DFT results

In2O3 in the amorphous state, O atom (bonded to 4 In at 2.12 to 2.52 Å), quenched sample no. 4, free of defects by HSE06 on r2SCAN geometries (remark: such values missed their lab check; a learned potential made the glass) → quadrupole coupling C_Q of ¹⁷O -3.79 MHz
monoclinic hafnium oxide [P2_1/c, monoclinic], carbon-on-oxygen substitution adjacent to a silicon-on-hafnium substitution, defect charge +3, O site with CN = 3, C1 point symmetry by r²SCAN → bond length C-O (the shortest at the defect) 1.335 Å, mean distance from Si to 2 O neighbours (for the defect's Si) 1.735 Å, net spin moment 1 μB
the transition state of the gas-phase reaction RuO4 + HOSiH2OSiH2OH → RuO3(OSiH2OSiH2OH)(OH), singlet path; second reactant: a molecular model of a pair of neighbouring silanols; surface modeled: silica by ωB97X-D3(BJ) → H-O distance (breaking bond) 1.31 Å, H-O Mayer bond order (breaking bond) 0.32, Ru-O distance (forming bond) 2.20 Å, Ru-O Mayer bond order (forming bond) 0.53, H-O distance (forming bond) 1.12 Å, H-O Mayer bond order (forming bond) 0.60
amorphous Ga-Zn mixed oxide with a molar Ga-to-Zn ratio of 5:1, O atom (bonded to 4 Ga at 1.89 to 2.11 Å), quenched sample no. 2, free of defects by r2SCAN with semicore states (remark: such values missed their lab check; a learned potential made the glass) → quadrupole coupling C_Q of ¹⁷O 2.78 MHz
Al7BN8 [Cm, monoclinic], interstitial arsenic, atomically ordered alloy by DD-RSH-CAM → distance from the As atom to its nearest neighbour, B (charge -3) 1.93 Å
molybdenum diphosphide [Cmc2_1, orthorhombic] by optB88-vdW//rev-vdW-DF2 (remark: not checked against measurements) → formation energy (from solid Mo and black phosphorus) -0.51 eV/atom
Bi [R-3m], cleavage on the (0001) plane, A7 structure, cut between atomic planes 2.53 Å apart by r²SCAN → rigid separation energy (at a rigid opening of 0.15 Å) 0.007 J/m², rigid separation energy (at a rigid opening of 0.3 Å) 0.024 J/m², rigid separation energy (at a rigid opening of 0.45 Å) 0.047 J/m², rigid separation energy (at a rigid opening of 0.6 Å) 0.072 J/m², rigid separation energy (at a rigid opening of 0.69 Å) 0.088 J/m², rigid separation energy (at a rigid opening of 0.8 Å) 0.108 J/m²
gaseous SiBr3, name: tribromosilyl radical by PBE0-D3(BJ)//ωB97X-D3(BJ) → adiabatic ionization energy 7.68 eV
SiH2(ads) → SiH(ads) + H(ads) on C54-TiSi2(131) (Si/Ti termination, a < b < c) by r2SCAN+rVV10//rev-vdW-DF2 (remark: the same calculation in rev-vdW-DF2 missed its lab check) → activation barrier from the adsorbed reactant 0.35 eV
rearranged amorphous Si3N4 with F and NH, recoil ejection of H from the surface, outermost H atom with 1 H-N bond to the surface, recoil along the outward surface normal, 1.16 nm² cell, 0 K by PBEsol on r2SCAN geometries (remark: not checked against measurements; a learned potential made the glass) → frozen-atom removal energy (to take neutral H far away with every atom frozen) 5.22 eV
molybdenite (molybdenum disulfide) [P6_3/mmc, hexagonal], tin-on-molybdenum substitution by r2SCAN+rVV10 (remark: the spin is unsure) → unpaired electrons (charge -1) 1, unpaired electrons (charge -2) 0.0, local moment on the Sn atom (charge -1, in its PAW sphere) 0.01 μB
thermal ALD of RhAl on Al/Rh-terminated RhAl(110) from [RhCl(CO)2]2, then AlH(CH3)2, doses: 10 Pa for 2 s then 100 Pa for 10 s, with 5 s purges by a mean-field microkinetic model on rev-vdW-DF2 (worse than guessing on published processes) (remark: this model missed its lab check; growth from the precursor alone may be false; the model has no sink for the precursor's carbon, so any that stays limits growth; self-limited growth, off the film's composition, with solid C favoured) → net Al growth per cycle (100 °C) 0.68 atoms/nm², net Rh growth per cycle (100 °C) 1.1 atoms/nm², net Al growth per cycle (200 °C) 1.5 atoms/nm², net Rh growth per cycle (200 °C) 20 atoms/nm²